Simulation summary

Calculations on monoclinic H₂K₂N₂Ni (C2/m) (start: HSE06) with DFT (HSE06) yield a band gap of the HSE06 run from which G0W0 starts of 2.89 eV.